Calculated properties

ZnPbSn4N2 in P-6m2 by DFT-HSE06 -> calculated E_gap 0.00 eV
Ru3Rh3Al2 in Pmmm by DFT-HSE06 -> N(E) within ~0.2 eV of E_F 0.786 states/eV per atom
B2 IrAl in Pm-3m, +3% uniaxial strain along [110] by DFT-HSE06 (remark: doubtful) -> N(E) within ~0.2 eV of E_F 0.173 states/eV per atom
Sr3RuO6 in #12, under uniaxial strain of -0.5% in the [100] direction by DFT-PBEsol -> V/N 14.4 Å^3/atom
Sr3MnN3 in #176, magnetic ordering: ferromagnetic by DFT-r2SCAN (remark: doubtful) -> magnetic moment per atom 0.19 μ_B/atom
Fe2Mn in #164 by MACE-MPA-0 (machine-learned potential) -> bulk modulus 114 GPa
Ti3SnO8 in #3, under uniaxial strain of -0.75% in the [100] direction by rigid-ion Morse (force field) -> energy relative to the unstrained structure 0.466 meV per atom, stress along the uniaxial loading direction (positive for tension) -1.835 GPa
Zr4RuGa in #124 by PET-OMat-S (machine-learned potential) -> lowest ω_opt(Γ) (< 0 if imaginary) 42.50 cm-1
Mg2SnHg2S5 in #160 by MACE-MPA-0 (machine-learned potential) (remark: without LO-TO splitting) -> highest optical phonon frequency at Γ 343 cm-1
Ba2SrTlO in P4/mmm by HSEsol -> calculated E_gap 0.00 eV
Fe4Pt3Pd2 in #12 by SevenNet-0 (machine-learned potential) -> formation energy -0.17 eV per atom
HfSi4C4Sn in #8 by DFT-PBEsol -> V/N 13.6 Å^3/atom
HfPd6Ag in #38 by PET-OMat-S (machine-learned potential) -> v_t (polycrystal) 2.090 km/s, elastic Debye temperature θ_D 277.1 K
NpCuPO in P4/nmm, +2.4% uniaxial strain along [001] by BLYP -> magnetic moment per atom 0.76 μ_B/atom
Hf3Zr2Co2 in #12 by DFT-r2SCAN (remark: doubtful: it includes the strain energy of another functional's geometry) -> formation energy -0.20 eV per atom
Cs2NaVI6 in #164 by MACE-MPA-0 (machine-learned potential) -> lowest ω_opt(Γ) (< 0 if imaginary) 22.62 cm-1